antifluorite Na₂Te, neutral Teᵢ defect, 24-atom cell, Te-rich
functional: r2SCAN
remark: doubtful: it includes the strain energy of another functional's geometry
defect formation enthalpy ΔHf: 1.29 eV

cubic CoAl₂O₄ (Fd3̄m), neutral Al_Co defect, 28-atom cell, from the pure elements
functional: LDA
defect formation enthalpy ΔHf: -4.60 eV

rhombohedral ZrTiCSe (R3m), neutral Zrᵢ defect, 28-atom cell, from the pure elements
functional: PET-OMat-S (machine-learned potential)
defect formation enthalpy ΔHf: 5.71 eV

trigonal HfTi₂N₃ (P3̄m1), neutral Hf_Ti defect, 24-atom cell, from the pure elements
functional: MACE-MPA-0 (machine-learned potential)
defect formation enthalpy ΔHf: 0.07 eV

monoclinic BaTiO₃ (Pm), neutral V_Ti defect, 30-atom cell, from the pure elements
functional: r2SCAN
remark: doubtful: it includes the strain energy of another functional's geometry
defect formation enthalpy ΔHf: 15.33 eV

antifluorite Na₂O, neutral Cuᵢ defect, 48-atom cell, O-rich
functional: PBE
defect formation enthalpy ΔHf: 3.07 eV

monoclinic Ge₃Si₃N₈ (Pm), neutral V_N defect (site 7 of 8), 28-atom cell, from the pure elements
functional: PBEsol
remark: doubtful
defect formation enthalpy ΔHf: 2.53 eV

cubic Ni₂₀B₆Sn₃ (Fm3̄m), neutral V_Ni defect (3-fold site), 29-atom cell, from the pure elements
functional: r2SCAN
defect formation enthalpy ΔHf: 1.45 eV